rev-vdW-DF2//r2SCAN+rVV10 run on amorphous HfO2 with 6.7×10¹⁴ OH/cm², reaction O-[C4H12NSi]* + HfCp(OMe)3 → O-Hf(C5H5)(OMe)2* + [C4H12NSi]OMe (HfCp(OMe)3 = (cyclopentadienyl)trimethoxohafnium) at a full inhibitor layer of bis(dimethylamino)dimethylsilane (bound by SiMe2(NMe2)2 + H* → SiC4H12N* + C2H7N; 1.7 per nm²), less one molecule per cell,, 1.19 nm² supercell (remark: not checked against measurements; one patch of a glass that a learned potential made) finished: transition-state energy (relative to the separated reactants) = 0.24 eV, activation barrier (from the adsorbed state) = 1.79 eV, reaction energy (from the separated reactants to the adsorbed products) = -0.09 eV, reaction energy (from the separated reactants to the separated products) = 0.75 eV
rev-vdW-DF2//r2SCAN+rVV10 run on clean W(110), reaction Ru(tmm)(CO)3 → Ru(tmm)(CO)2* + CO* (Ru(tmm)(CO)3 = tricarbonyl(trimethylenemethane)ruthenium) at a full inhibitor layer of butanal (bound by butanal → C4H7O* + ½ H2; 4.0 per nm²), less one molecule per cell,, 1.48 nm² supercell (remark: not checked against measurements; the inhibitors move aside, over an unknown barrier; the top may be a constrained point on the way into the layer) finished: transition-state energy (relative to the separated reactants) = 0.56 eV, shift of the transition-state energy by the inhibitor (inhibited less uninhibited surface, each at its best site) = 5.48 eV
optB88-vdW//r2SCAN+rVV10 run on amorphous Al2O3 with 7.2 OH per nm², reaction Ru(tmm)(CO)3 → Ru(tmm)(CO)2* + CO (Ru(tmm)(CO)3 = tricarbonyl(trimethylenemethane)ruthenium) at a full inhibitor layer of butylphosphonic acid (bound by BuPO3H2 + OH* → PC4H10O3* + H2O; 5.4 per nm²), less one molecule per cell,, 1.11 nm² cell (remark: not checked against measurements; a structure isn't fully relaxed; from a constrained structure, not a true saddle; one patch of a glass that a learned potential made; other bonds change too; the reference layer relaxed to a lower form; the slab has a lower form) finished: transition-state energy (relative to the separated reactants) = 5.62 eV, activation barrier (from the adsorbed state) = 6.43 eV, shift of the transition-state energy by the inhibitor (inhibited less uninhibited surface, each at its best site) = 5.05 eV
optB88-vdW//r2SCAN+rVV10 run on clean (100)-oriented TiN surface, reaction [C2H6N]* + Ru(EtCp)(dmpd) → dmpd* + [C2H6N]Ru(EtCp) (Ru(EtCp)(dmpd) = (2,4-dimethylpentadienyl)(ethylcyclopentadienyl)ruthenium) at a full inhibitor layer of bis(dimethylamino)dimethylsilane (bound by SiMe2(NMe2)2 → SiC4H12N* + C2H6N*; 1.1 per nm²), 1.78 nm² supercell (remark: not checked against measurements; a higher saddle may lie on the way; a structure isn't fully relaxed; from a constrained structure, not a true saddle; the true top may be higher) finished: transition-state energy (relative to the separated reactants) = 2.95 eV